Within r2SCAN, interstitial O at the asymmetric 52.2° grain boundary (3 -4 0)/(2 -11 10) (Σ75) in fcc Cu (site ranked 87 of 96 from the most stable by a learned potential, 1.04 solute atoms per nm²) is found to have a shortest O–Cu interatomic distance of 1.94 Å, a q$_{Bader}$(O solute) of -1.16 e and a volume of the O solute's Voronoi cell of 7.9 Å^3.